Calculated properties

crystal  symmetry  theory  remark  ω_max(Γ) [1/cm]
tetragonal AgAuSn  I4mm  hybrid DFT (HSE06)  without LO-TO splitting  151